high-temperature clinoenstatite (magnesium metasilicate) (space group C2/c, No. 15), -2% uniaxial strain parallel to [010] / PET-OMAD-S (machine-learned potential) / ΔE vs. the undeformed cell: 1.617 meV atom⁻¹ / axial stress under uniaxial loading (tensile positive): -2.376 GPa
h-TiAl2, (001) plane strained biaxially by +1.5% / PET-OMat-S (machine-learned potential) / ΔE vs. the undeformed cell: 4.242 meV atom⁻¹ / ⟨σ∥⟩ (tension positive): 2.780 GPa